At the transition-state theory on HSE06-D3(BJ)//r²SCAN+rVV10 level, the etch step (*Ge)2(*GeCl)SiCl → the surface without it + SiCl2(g) (SiCl2 leaving, with its neighbour's Cl; Ge in place of three of the site's Si neighbours) on Si(100)-(2×1) slab fully Cl-capped at the dimers, one Cl per dimer atom (simulation cell with a 1.18 nm² cross-section parallel to the surface) (remark: r2SCAN+rVV10 missed its lab check on barriers; for the first to leave a perfect terrace; the products lie above the transition state) shows a log10(k/s⁻¹) for barrier crossing at 25 °C of -50.3, a log10(k/s⁻¹) for barrier crossing at 250 °C of -22.4 and a log10(k/s⁻¹) for barrier crossing at 600 °C of -7.5.

According to transition-state theory on rev-vdW-DF2//r²SCAN+rVV10, the reaction AsH2C(CH3)3(g) → AsHC(CH3)3* + H* (dissociative adsorption; AsHC(CH3)3 goes to the In atom and H to the P atom) at the two atoms of one dimer (bare In and bare P) on clean mixed-dimer InP(001)-(2×4) surface (cell cross-section 2.77 nm² parallel to the surface) (remark: r2SCAN+rVV10 missed its lab check on barriers) has a log10 k_ads→TS (k in s⁻¹) at 400 °C of 6.0, a log10 k_ads→TS (k in s⁻¹) at 550 °C of 7.2 and a log10 k_ads→TS (k in s⁻¹) at 700 °C of 8.1.